Simulation summary

According to DFT-r2SCAN, the In3Ag2(100) surface [C2/m] (9.0 Å film) has a mean nearest-neighbour distance of 2.878 Å, a film thickness (nucleus to nucleus) of 7.727 Å and a closest atom–atom distance of 2.856 Å.
According to DFT-PBEsol, Ta2HfSi2 [P4/mbm] has a density of states N(E) averaged over approximately EF ± 0.4 eV of 0.290 states/eV per atom.
According to HISS, the Cu6Au5Ni(010) surface [Cmmm] (5.8 Å film) (remark: doubtful) has a density of states N(E) averaged over approximately EF ± 0.2 eV of 0.272 states/eV per atom.
According to HISS, the GaZnAg(100) surface [I4mm] (12.1 Å film) (remark: doubtful) has a density of states N(E) averaged over approximately EF ± 0.2 eV of 0.200 states/eV per atom.
At the MACE-MPA-0+D3(BJ) (machine-learned potential) level, Pb2AgClBr4 [C2/m] shows a Voigt–Reuss–Hill shear modulus of 12.09 GPa, a Hill-averaged Young's modulus of 32.75 GPa, a Poisson's ratio (Voigt–Reuss–Hill average) of 0.354, an aggregate compressional wave velocity VP of 2.851 km/s, an aggregate shear-wave velocity VS of 1.355 km/s and a Debye temperature from elastic wave velocities of 150.1 K.
According to DFT-PBEsol, a neutral native O interstitial (O_{i}) in BiRhBaO6 [P312] (27-atom cell) has a net spin magnetisation per cell of 6 μ_B and a largest local magnetic moment (spin contribution) of 0.877 μ_B.
At the HSE06+D3(BJ) level, a sheet of Mo5S6Se4 [Cm] (1 layer) shows a theoretical direct band gap of 2.044 eV.
At the DFT-PBEsol level, AuYBaTe3 [Cmcm] shows an absorption edge at α = 10 μm⁻¹ of 1.992 eV, a reflectance R at λ = 589 nm of 39.20 %, a 589 nm refractive index of 4.279, a k at 589 nm of 0.532, a 193 nm refractive index of 1.531 and a k at 193 nm of 1.983.